Simulation summary

Hf₂Ti₃Os (P3₁12, trigonal) by DFT-r2SCAN → volume 17.8 Å³ per atom
TlPb₂Te₄ (R3̄m, rhombohedral) by r2SCAN+rVV10 → volume 33.8 Å³ per atom
LiIrP₂ (P6₃/mmc, hexagonal) by DFT-r2SCAN → volume 13.8 Å³ per atom
Bi₈Te₃ (R3̄m, rhombohedral) by DFT-PBE → volume 36.3 Å³ per atom
Sc₂MnFe₂Co (C2/m, monoclinic) by DFT-r2SCAN → volume 14.9 Å³ per atom
LiC₂O₂ (C2/m, monoclinic) by DFT-r2SCAN → volume 11.0 Å³ per atom
Ni₂Al₂Si (P3̄m1, trigonal) by DFT (LDA) → volume 12.6 Å³ per atom
AuRhO₂ (R3̄m, rhombohedral) by r2SCAN+rVV10 → volume 12.6 Å³ per atom
BaBeTiO₄ (P3̄, trigonal) by DFT-r2SCAN → volume 14.1 Å³ per atom
CaMgPt (Pnma, orthorhombic) by DFT-r2SCAN → volume 21.6 Å³ per atom
Ta3Ni4Bi2 (I4/mmm) by DFT-r2SCAN → volume 17.8 Å³ per atom
gallium germanium telluride (R3̄m, rhombohedral) by r2SCAN+rVV10 → volume 27.7 Å³ per atom